Calculated properties

Compound  Symmetry  Case  Theory  Remark  Result
rhombohedral ordered Hg₀.₄Mg₀.₆S₀.₆Te₀.₄  R3m  -  MACE-MPA-0 (machine-learned potential)  -  bulk modulus 41 GPa
tetragonal ordered Mg₂.₅Cd₀.₅Zn₂Sn  I4/mmm  under biaxial strain of +0.8% in the (001) plane  PET-OMat-S (machine-learned potential)  without LO-TO splitting  highest zone-center phonon frequency 228 cm-1
tetragonal BeCdZn₂S₄  I4̄2m  -  PET-OMat-S (machine-learned potential)  without LO-TO splitting  highest zone-center phonon frequency 509 cm-1
AsNbO4  Cmc21  -  PBEsol  -  mean electron effective mass 1.87 m_e
trigonal MgZn₂SeTe₂  P3m1  uniaxial strain ∥ [0001]: +1.2%  PET-OMAD-S (machine-learned potential)  -  volume 27.8 Å³/atom
LuAlB2O6  R-3  -  OFR2  doubtful  hole mass (harmonic mean over directions) 1.284 m_e
trigonal ordered InP₀.₂₅As₀.₂₅Sb₀.₅  P3m1  -  PBEsol  -  formation energy -0.09 eV/atom
tetragonal YBi₂O₄Br  P4/mmm  -  PBEsol  -  formation energy -2.08 eV/atom
InOCl  Pmmn  -  rVV10  -  volume 19.9 Å³/atom
Hf3Ru3BP2  P-62m  -  WC  -  density of states within about 0.2 eV of the Fermi level 0.414 states/eV per atom
orthorhombic Sr₂Cd₂In₆O₁₂Te  Fmm2  -  PBEsol  -  elastic Debye temperature 161.3 K
monoclinic ordered Sn₀.₃₇₅Ge₀.₂₅Si₀.₃₇₅  Cm  -  r2SCAN  -  highest zone-centre vibration of the computed cell 379.5 cm⁻¹; energy of mixing from Ge5Si3 and Sn5Si3 in the Cm structure 30.07 meV/atom
cubic LuCu₄In  F4̄3m  under biaxial strain of +2.4% in the (001) plane  r2SCAN  -  density 9.806 g/cm³; mean distance to the nearest neighbour 2.641 Å; shortest distance from Lu to its first shell of neighbours 2.929 Å; longest distance from Lu to its first shell of neighbours 3.106 Å; strain normal to the (001) plane -2.051 %
cubic BaLaAuGa  F4̄3m  -  HSE06  -  elastic constant C44 20.47 GPa; Poisson's ratio (Hill average) 0.308; longitudinal speed of sound in a polycrystal 3.017 km/s; transverse speed of sound in a polycrystal 1.590 km/s; elastic Debye temperature 170.8 K
tetragonal ordered Mg₀.₄Zn₀.₆O  I4̄m2  under an applied pressure of 1.5 GPa  PET-OMAD-S+D3(BJ) (machine-learned potential)  -  mean lattice thermal conductivity at 300 K 25.23 W/(m K); lattice thermal conductivity across the c axis at 300 K 30.20 W/(m K); mean lattice thermal conductivity at 300 K with a single isotope of each element 26.95 W/(m K)
tetragonal ordered KCaAs₀.₅P₀.₅  P4̄m2  -  PET-OMat-S (machine-learned potential)  -  lowest optical phonon at the zone centre (negative if imaginary) 56.05 cm⁻¹